Calculated properties

CrB-type YGe in Cmcm, No. 63 by MACE-MPA-0 (machine-learned potential) -> heat of formation -0.9 eV atom⁻¹
Ga6NP3As2 in P1, neutral N-on-P antisite (site 2 of 3), 24-atom cell, from the pure elements by r2SCAN+D3(BJ) -> ΔE_f 1.4 eV
Sc3In3Al2N8 (scandium indium aluminum nitride) in P3m1, No. 156, neutral interstitial O atom, 32-site supercell, all Δμ = 0 relative to the elemental phases by GGA-PBEsol -> ΔE_f 0.1 eV
InGa3Al4Se8 in P3m1, Pb substituting for Ga (site 3 of 3), 1 in 9 by r2SCAN+D3(BJ) -> calculated electronic gap between occupied and empty levels 0.000 eV
CsAlTe2 in C2/c by HSE06 hybrid DFT -> V/N 43 Å^3/atom
PdCl2, neutral Pd vacancy in a sheet, 36-atom cell by TASK -> electron affinity (EA) 6.3 eV
FePd3 in R-3m, (11-20) surface, 6.8 Å film by r2SCAN meta-GGA -> surface energy σ 1.8 J m⁻²
intermetallic CaMgIn in P4/nmm, No. 129, (100) facet, 13.3 Å thick by HSE06 hybrid DFT (remark: doubtful: it includes the strain energy of another functional's geometry) -> surface energy σ 0.8 J m⁻²
MgHgGePbP4 in I-4, No. 82 by MACE-MPA-0 (machine-learned potential) -> isotropic shear modulus μ (Hill approximation) 16.81 GPa, isotropic Young's modulus in the Voigt–Reuss–Hill (VRH) scheme 46.08 GPa, stiffness matrix element C11 75.71 GPa, stiffness matrix element C12 52.64 GPa, stiffness matrix element C13 51.36 GPa, stiffness matrix element C33 74.20 GPa
InGa4As2Sb3 in R3m, No. 160 by GGA-PBEsol -> V/N 27 Å^3/atom
Ag2Cu3 in P4/nmm by GGA-PBEsol -> V/N 13 Å^3/atom
Mg2CdHgTe4 (magnesium cadmium mercury telluride) in P3m1, No. 156, (11-20) facet, 9.2 Å thick by SOGGA -> calculated minimum direct energy gap 1.612 eV
Ca2Pt2Ge in Fdd2, neutral Ge-on-Pt antisite, 30-atom cell, from the pure elements by r2SCAN+D3(BJ)-ATM -> ΔE_f 1.5 eV
Ga6P4AsSb in P3m1, No. 156, neutral vacant P site (site 4 of 4), calculated in a cell of 36 atoms by WC (remark: doubtful) -> M_tot per cell 0.183 Bohr magnetons, largest single-site spin moment (m_max) 0.031 Bohr magnetons
BiIn3Sb2Te9 in P1, No. 1, neutral vacant Te site (site 3 of 9), 30-site supercell, all Δμ = 0 relative to the elemental phases by OFR2 (remark: doubtful: it includes the strain energy of another functional's geometry) -> ΔE_f 1.5 eV
Y4GaAsS2 in P2/m, No. 10, P replacing S (site 2 of 2), 1-in-8 replacement by DFT-LDA (remark: doubtful: it includes the strain energy of another functional's geometry) -> substitutional energy 1.2 eV
Hf2Zr2NbN5 (hafnium zirconium niobium nitride) in I4mm, No. 107, (110) facet, 9.0 Å thick by GGA-PBEsol -> E_vac − E_F 2.4 eV
intermetallic Ca8Mg2Rh in C2/m, No. 12 by GGA-PBEsol -> θ_D^el 229.3 K
MgAg2Sn in P4/mmm, neutral C interstitial, 32-atom cell, from the pure elements by GGA-PBEsol -> ΔE_f 3.5 eV
YAu2Al4Si (yttrium gold aluminum silicide) in P4/nmm, No. 129, In replacing Au (5-fold site), 1-in-8 replacement by vdW-DF-cx (remark: doubtful: it includes the strain energy of another functional's geometry) -> substitutional energy 2.5 eV
intermetallic Ta5W4 in I4/mmm, No. 139, (110) facet, 6.8 Å thick by HSE06 hybrid DFT -> E_vac − E_F 4.9 eV
Sr5MgZn2 in Fmmm, La substituting for Sr (9-fold site), 1 in 20 by BEEF-vdW (remark: doubtful: it includes the strain energy of another functional's geometry) -> substitutional energy 0.3 eV
CaV3O8 in C2/m, (110) surface, 9.3 Å film by HSE06 hybrid DFT -> net magnetic moment μ 0.1 μ_B/atom
Ge4Se7O in P1, No. 1 by MACE-MPA-0 (machine-learned potential) -> isotropic shear modulus μ (Hill approximation) 11.31 GPa, isotropic Young's modulus in the Voigt–Reuss–Hill (VRH) scheme 27.54 GPa, highest phonon frequency at q = 0 for the cell used in the calculation 646.4 cm-1, excess enthalpy over a mechanical mixture of P41212 GeO2 and P41212 GeSe2 39.16 meV/atom, Poisson's ratio ν_H in the Hill approximation 0.217, polycrystalline P-wave velocity 2.681 km/s
intermetallic Ca4PdIn in C2/c, No. 15, (010) facet, 13.8 Å thick by HSE06 hybrid DFT -> calculated VBM–CBM gap 0.0 eV
Al4B3P3As4 in R3m, No. 160, neutral vacant P site (site 1 of 3), calculated in a cell of 56 atoms by r2SCAN+D4 (remark: doubtful) -> M_tot per cell 1 Bohr magnetons
Al6Ge5 in R-3c, Pb substituting for Ge (6-fold site), 1 in 20 by r2SCAN meta-GGA -> a 11.50 Å, lattice parameter c 11.71 Å, average of the 6 shortest interatomic distances from the doping site 2.782 Å, ΔV_atom/V_atom 1.562 %
intermetallic TaPd2Au6 in C2/m, No. 12 by r2SCAN meta-GGA (remark: doubtful) -> average DOS within approximately ±0.2 eV of the Fermi level 0.471 states/eV per atom
Y3PdIn5 in P31m, neutral Pd interstitial, 27-atom cell by r2SCAN meta-GGA -> average DOS within approximately ±0.4 eV of the Fermi level 0.318 states/eV per atom
intermetallic RhSn4 in Ccce, No. 68, (110) facet, 5.5 Å thick by GGA-PBEsol -> surface energy σ 0.6 J m⁻²
sodalite-type tetracalcium trialuminate by rev-vdW-DF2 -> calculated largest gap near E_F 3.909 eV, calculated electronic gap between occupied and empty levels 3.909 eV
barite (barium sulfate), (100) facet, 4.4 Å thick by GGA-PBEsol -> surface energy σ 0.4 J m⁻²